Computed values

Compound	Case	Method	Remark	C_Q (e²qQ/h) of ⁶⁷Zn [MHz]
amorphous InGaZnO$_4$	Zn atom (bonded to 4 O at 1.96 to 2.06 Å), quenched, defect-free, sample ID 6	HSE06 on r²SCAN geometries	such values missed their lab check; a learned potential made the glass	-15.2